DFT results

HSE06 hybrid DFT gives In2VAsO8 (Amm2) (remark: doubtful: it includes the strain energy of another functional's geometry) an energy of mixing from InVO4 and InAsO4 in the Cmcm structure of 2.336 meV/atom.